{"compound": "free-standing (001) slab of polar orthorhombic (Pca21) ZrO₂ with 8 cation layers", "system": "polar axis along c, 1×2 supercell, 1 O²⁻ transferred from the negative to the positive surface per 53 Å²", "method": "r2SCAN+rVV10", "remark": "not checked against measurements; the k-mesh can miss a band edge", "ionisation energy (polarization's positive face) [eV]": 7.36, "ionisation energy (polarization's negative face) [eV]": 7.49, "electron affinity (polarization's positive face) [eV]": 4.04, "electron affinity (polarization's negative face) [eV]": 4.17, "theoretical band gap (counting any surface states) [eV]": 3.32}
{"compound": "m-Hf₀.₅Zr₀.₅O₂ (010) slab in vacuum (P21/c, 6 cation layers)", "system": "alternating Hf and Zr planes, 2 O per surface per 27 Å² cell replaced by 2 F each", "method": "one-shot HSE06 on r2SCAN+rVV10 orbitals and geometries", "remark": "this method missed its lab check; the k-mesh can miss a band edge", "ionisation energy (from the bulk band edge, mean of both faces) [eV]": 9.79}
{"compound": "m-HfO₂ (111) slab in vacuum (P21/c, 5 cation layers)", "system": "surface loading of 6 H₂O for every 49 Å² of each face", "method": "one-shot HSE06 on r2SCAN+rVV10 orbitals and geometries", "remark": "not checked against measurements; some molecules are loosely bound and turn easily; sensitive to the arrangement of H; the k-mesh can miss a band edge", "ionisation energy (mean of both faces) [eV]": 6.76, "electron affinity (mean of both faces) [eV]": 0.82, "theoretical band gap (counting any surface states) [eV]": 5.94}